Simulation summary

ordered Ba0.5Sr0.5TiO3 in R3m, under biaxial strain of +1.5% in the (0001) plane, other dimensions fixed / GGA-PBEsol / ΔE vs. the undeformed cell 5.764 meV/atom / average in-plane normal stress (+ tensile, − compressive) 5.096 GPa
MoS2 (moly disulfide), ultrathin sheet, -1% equibiaxial in-plane strain / non-SCC DFTB+LJ (tight binding) / ΔE vs. the undeformed cell 5.646 meV/atom / mean normal membrane stress (tension positive) -2.806 N/m
PX-phase lead(II) titanate, (001) in-plane biaxial strain of +2.4% / GGA-PBEsol / ΔE vs. the undeformed cell 3.971 meV/atom / average in-plane normal stress (+ tensile, − compressive) 1.872 GPa
HfO2 (hafnium(IV) oxide) in Pca21, [010] axis strained uniaxially by -1.6% / PET-MAD-S 1.6+D3(BJ) (machine-learned potential) / ΔE vs. the undeformed cell 3.061 meV/atom / uniaxial stress (tension positive) -5.437 GPa
copper indium tin oxide CuInSn2O6 in Pmm2, ε = +2.4% along [001], all other strain components zero / MACE-MPA-0 (machine-learned potential) / ΔE vs. the undeformed cell 2.390 meV/atom / uniaxial stress (tension positive) 2.081 GPa
beta-trisilicon tetranitride, (0001) in-plane biaxial strain of -1% / PET-OMat-S (machine-learned potential) / ΔE vs. the undeformed cell 3.549 meV/atom / average in-plane normal stress (+ tensile, − compressive) -5.407 GPa
Br1 P1 Zn2 in R3m, (0001) in-plane biaxial strain of +1% / PBE+D3(BJ) / ΔE vs. the undeformed cell 1.795 meV/atom / average in-plane normal stress (+ tensile, − compressive) 1.313 GPa
MnFe4Ni11 in Cm, -1.2% biaxial strain in the (010) plane / MACE-MPA-0 (machine-learned potential) / ΔE vs. the undeformed cell 2.455 meV/atom / average in-plane normal stress (+ tensile, − compressive) -2.981 GPa